formula  space group  case  method  remark  result
Al1 Ir2 Y2  No. 71  -  LDA  -  volume 19 Å³/atom
Bi4P3Te  Pm  (10-2) surface  r2SCAN  -  surface energy per unit area 0.2 J/m²
Ge3 Ta5  No. 140  sulfur interstitial defect (S$_\text{i}$)  r2SCAN  with the framework broken  single-atom sulfur binding energy in the host -2.47 eV
Pr1 Rb1 Te4  No. 125  -  r2SCAN  -  G 16 GPa; Young modulus 40 GPa
C2 O2 Rb1  No. 12  -  HSE06  -  calculated band-gap energy 4.2 eV
Hg2 Se3 Zn1  No. 9  interstitial selenium (Se$_\text{i}$)  r²SCAN+rVV10, against HSE06's band edges  -  donor level below the CBM 0.25 eV; ionisation energy of the defect's deepest level with respect to the closer band edge 0.25 eV
andalusite-type Al$_{2}$GeO$_{5}$  -  -  r2SCAN  -  hole polaron level depth (ε$_{pol}$ − E$_{VBM}$) 2.70 eV; hole self-trapping energy 1.081 eV
hcp thulium  -  (10$\bar{1}$1) facet  r2SCAN  -  surface energy per unit area 1.2 J/m²
Ti2VC2  R-3m  no spin  r2SCAN  -  volume 11 Å³/atom
Magnéli phase tetravanadium heptoxide  -  (214) facet  r²SCAN+U+rVV10  -  surface energy per unit area 1.3 J/m²
CsGd2CuS4  Cmcm  -  r2SCAN  -  incompressibility 56 GPa
HfSe2I2  C2/m  -  r²SCAN+rVV10  -  hole polaron level depth (ε$_{pol}$ − E$_{VBM}$) 0.47 eV; hole self-trapping energy 0.15 eV
C4 Hf1 Nb2 U1  No. 160  -  r2SCAN  -  volumetric mass density 10.85 g/cm³; formation energy ΔE$_{cp}$ relative to the most competing phases 39 meV/atom; E$_{coh}$ 7.57 eV atom⁻¹; density of states at the Fermi level 0.57 per eV per atom
Al4 Ir2 Li3  No. 164  -  r2SCAN  -  G 57 GPa; Young modulus 145 GPa
IrSi64  R-3m  -  r2SCAN  -  magnetization M 0.0 Bohr magnetons per atom
Rb$_{2}$S$_{2}$ (dirubidium disulfide)  No. 189  -  evGW0  -  calculated band-gap energy 4.4 eV